| compound | space group | case | method | Seebeck coefficient at 900 K and a carrier concentration of 1e+18 cm⁻³ [uV/K] | Seebeck coefficient at 900 K and a carrier concentration of 1e+19 cm⁻³ [uV/K] | Seebeck coefficient at 900 K and a carrier concentration of 1e+20 cm⁻³ [uV/K] |
|---|---|---|---|---|---|---|
| Na₂ZnSiO₄ (sodium zinc orthosilicate) | No. 7 | negative charge carriers (e⁻) | r²SCAN+SOC | -530 | -334 | -152 |